Sr2ZnP2 [No. 36] (for T = 300 K) was studied in r2SCAN+rVV10, where its median mean free path of heat-carrying phonons equals 9.6 nm, its median speed of heat-carrying phonons equals 2.3 km s⁻¹ and its thermal-conductivity-weighted median phonon lifetime equals 4.7 ps. K2CaMgSb2 [No. 115] was studied in r2SCAN+rVV10, where its rms thermal displacement of Sb atoms parallel to c at 298 K equals 0.122 Å and its u_rms of Sb perpendicular to c at 298 K equals 0.115 Å. alpha-Si3N4 [P31c] was studied in DFT-r2SCAN, where its (∂Eg/∂T)_V at room temperature equals -0.39 meV/K, its constant-volume zero-point band-gap renormalisation equals -519 meV and its fixed-lattice el-ph ΔEg(300 K) including ZPR equals -573 meV. Within HSE06 + SOC, p-type transport in ordered CuGaTe0.5Se1.5 [No. 5] is found to have a Seebeck coefficient S at T = 900 K and doping concentration 1e+18 cm⁻³ of 661 uV/K, a Seebeck coefficient S at T = 900 K and doping concentration 1e+19 cm⁻³ of 465 uV/K, a Seebeck coefficient S at T = 900 K and doping concentration 1e+20 cm⁻³ of 276 uV/K and a Seebeck coefficient S at T = 900 K and doping concentration 1e+21 cm⁻³ of 129 uV/K. Within r2SCAN+U, lithium manganese hydroxysulfate (LiMn(SO4)(OH)) [No. 14] is found to have a H rms displacement from equilibrium along a, ⟨u_a²⟩^(1/2), at 298 K of 0.135 Å, a root-mean-square displacement of hydrogen atoms along b at 298 K of 0.157 Å, an rms thermal displacement of H atoms parallel to c at 298 K of 0.170 Å, a S rms displacement from equilibrium along a, ⟨u_a²⟩^(1/2), at 298 K of 0.084 Å, a root-mean-square displacement of sulfur atoms along b at 298 K of 0.085 Å and an rms thermal displacement of S atoms parallel to c at 298 K of 0.089 Å. Within DFT-r2SCAN, ZrCu2Zn [Fm-3m] is found to have a main Raman peak position of 138 cm-1. Within DFT-r2SCAN, YbAl3(BO3)4 [R32] is found to have a magnetic moment of 0.05 Bohr magnetons per atom. Within r2SCAN+rVV10, GeSeS [Pmm2] is found to have a F_vib(50 K) of 36 meV per atom, a F_vib(100 K) of 32 meV per atom, a F_vib(200 K) of 13 meV per atom, a F_vib(298 K) of -16 meV per atom, a F_vib(600 K) of -146 meV per atom and a F_vib(1000 K) of -377 meV per atom.